crystal	symmetry	system	functional	remark	result
Cu4Al intermetallic	Cmmm	-	HSE06	-	electronic DOS in a window of about ±0.2 eV centered on the Fermi energy 0.253 states/eV per atom
Ba4N2HBr	R-3m	+1.5% biaxial strain in the (0001) plane	r2SCAN	-	min. optical phonon freq. at Γ (imag. as negative) 24.89 cm-1; mean clamped-ion dielectric constant 5.386; static refractive index n(0) averaged over directions 2.321
Cs5CuO2Te	P4/mmm	-	GAM	-	min. optical phonon freq. at Γ (imag. as negative) 30.33 cm-1
magnesium cadmium zinc oxide MgCdZnO3	P3m1	-	HSE06	-	theoretical band-gap energy 1.86 eV
WFe3Si2	P4/mmm	+0.75% uniaxial strain along [100]	HSE12	-	min. optical phonon freq. at Γ (imag. as negative) 103.2 cm-1
CaThI4Br2	C2	-	PET-MAD-S 1.6+D3(BJ) (machine-learned potential)	-	formation energy per atom -1.98 eV atom⁻¹
Ti5WGa2 intermetallic	I4/mmm	-	PBEsol	-	mean atomic volume 15.6 Å³ per atom
LaPdMgGa2 intermetallic	F222	-	SevenNet-l3i5 (machine-learned potential)	-	min. optical phonon freq. at Γ (imag. as negative) 74.64 cm-1
CdAlSbSe	R3m	-	r2SCAN	-	formation energy per atom -0.55 eV atom⁻¹
rhodium nickel phosphide RhNiP	F-43m	-	WC	without LO-TO splitting	highest Γ-point phonon frequency 365 cm-1
Hf3S4Te2	C2/m	-1% biaxial strain in the (100) plane	rVV10	without LO-TO splitting	highest Γ-point phonon frequency 315 cm-1
ZrTiPd intermetallic	P4/nmm	+1.6% biaxial strain in the (001) plane	r2SCAN	-	mean atomic volume 18.1 Å³ per atom
LaNi2Ga2 intermetallic	I4/mmm	-	r2SCAN	-	theoretical density 7.455 g/cm3; average nearest-neighbor distance 2.550 Å; cell length a 4.224 Å; cell parameter along the c axis 9.882 Å; mean Ni-site bond distance (CN = 4) 2.376 Å
Ge3Pb2C3	Fmm2	-	r2SCAN	-	theoretical band-gap energy 0.00 eV
tantalum vanadium iridium oxide TaVIr2O8	Immm	-	LDA	doubtful: it includes the strain energy of another functional's geometry	formation energy per atom -2.13 eV atom⁻¹
B5N4Sb	I-4	-	PBEsol	-	polycrystalline transverse sound velocity 6.509 km s⁻¹; θD^el 1072 K
NiRhF6	R-3	-	r2SCAN	-	min. optical phonon freq. at Γ (imag. as negative) 149.2 cm-1
silver tin gallium fluoride AgSnGaF6	P3	-	r2SCAN	-	mean atomic volume 13.7 Å³ per atom
TaNbFe intermetallic	Imma	-	HISS	-	electronic DOS in a window of about ±0.2 eV centered on the Fermi energy 0.440 states/eV per atom; modulus of rigidity (Hill average) 77.87 GPa; polycrystalline Young's modulus (Hill) 210.1 GPa; Poisson's ratio (Voigt–Reuss–Hill average) 0.349; polycrystalline P-wave velocity 5.320 km s⁻¹; polycrystalline transverse sound velocity 2.562 km s⁻¹
Ru3Al	Fm-3m	-	revTPSS	-	mean atomic volume 13.6 Å³ per atom
yttrium niobium nitride YNbN2	P6_3/mmc	+3% biaxial strain in the (0001) plane	PET-OMAD-S (machine-learned potential)	-	mean atomic volume 12.5 Å³ per atom
V3Re	P4/mmm	-	r2SCAN	-	mean atomic volume 13.5 Å³ per atom
lithium gold hydride LiAuH2	R-3m	-2% uniaxial strain along [11-20]	PBEsol	-	mean atomic volume 9.9 Å³ per atom
In3AuO6	P-1	-	HSE06	-	theoretical band-gap energy 2.60 eV